{"compound": "ScGaTa2O8", "space_group": "Cm", "method": "PBEsol", "remark": "doubtful", "hole effective mass mh* harmonically averaged over directions [mₑ]": 2.834}
{"compound": "Al2Te2S3", "space_group": "C2/m", "method": "optB86b-vdW", "remark": "doubtful", "hole effective mass mh* harmonically averaged over directions [mₑ]": 0.217}
{"compound": "rhombohedral BiFeO3", "system": "+5.4% shear strain between [1-100] and [11-20]", "method": "r2SCAN", "remark": "doubtful", "hole effective mass mh* harmonically averaged over directions [mₑ]": 3.158}
{"compound": "SnAsS3", "space_group": "R-3", "method": "r2SCAN+rVV10", "hole effective mass mh* harmonically averaged over directions [mₑ]": 0.718}
{"compound": "BrI", "space_group": "Cmcm", "system": "-2% biaxial strain in the (001) plane", "method": "rSCAN", "remark": "doubtful", "hole effective mass mh* harmonically averaged over directions [mₑ]": 1.456}
{"compound": "Na3BrI2", "space_group": "Imm2", "system": "on the lattice of Ag3BrI2", "method": "TASK", "hole effective mass mh* harmonically averaged over directions [mₑ]": 1.682}
{"compound": "B8 BaO", "system": "-2% biaxial strain in the (10-10) plane", "method": "HLE16", "hole effective mass mh* harmonically averaged over directions [mₑ]": 1.161}
{"compound": "scheelite-type YVO4", "system": "+2.4% biaxial strain in the (100) plane", "method": "OFR2", "hole effective mass mh* harmonically averaged over directions [mₑ]": 2.256}